DFT results

With DFT (LDA), we obtain for NaAg2Cl3 in Immm an energy of formation of -0.92 eV/atom.

Calculations on TiHfSSe$_{3}$ in P3m1 with DFT-PBEsol (remark: doubtful: it includes the strain energy of another functional's geometry) yield an energy of formation of -1.29 eV/atom.

Calculations on TiNbAl6 in P4/mmm with DFT-HSE06 yield an energy of formation of -0.47 eV/atom.

With DFT-PBEsol, we obtain for Nb$_{2}$V$_{2}$CN$_{3}$ in P3m1 an energy of formation of -0.94 eV/atom.

Calculations on K2Sb2STe2Se in P1 with DFT-PBEsol yield an energy of formation of -0.57 eV/atom.

With DFT-r2SCAN, we obtain for ZnHfN$_{2}$ in P3m1 an energy of formation of -1.25 eV/atom.

Calculations on In$_{2}$AlGaNAs$_{3}$ in Cm with SevenNet-0+D3(BJ) (machine-learned potential) yield an energy of formation of -0.18 eV/atom.

With r²SCAN-L, we obtain for NbPtGa in F$\bar{4}$3m an energy of formation of -0.62 eV/atom.